Computed values

| compound | space group | case | method | result |
|---|---|---|---|---|
| LaCoAl | Pbcm, orthorhombic | - | DFT (r2SCAN) | near-Fermi-level density of states (DOS, window half-width ≈ 0.4 eV) 0.695 states/eV per atom |
| ZrTiO$_4$ | P$\bar{4}$2$_1$m, tetragonal | (100) surface, 7.1 Å thick layer | DFT (LDA) | conduction band minimum below the vacuum level 5.2 eV |